Calculated properties

Crystal, Symmetry, Functional, Result
C₁₂H₂₄MnN₁₀O₁₀, P1̄, r2SCAN+rVV10 shifted to the HSE06 gap, refractive index n at 30° from [010] (λ = 589 nm) 1.46; refractive index n for 589 nm light polarised at 54° to the c axis 1.76; refractive index n for 589 nm light polarised at 41° to the c axis 1.78
Y4Mg3Co, P4/mmm, r²SCAN, L* (CIELAB colour) 75; CIELAB red-green coordinate a* 2; color parameter b* -3; chroma C* 3